{"formula": "MnCrSe4", "sg": "P2/m", "xc": "DFT-LDA", "remark": "doubtful: it includes the strain energy of another functional's geometry", "formation energy [eV/atom]": -0.38}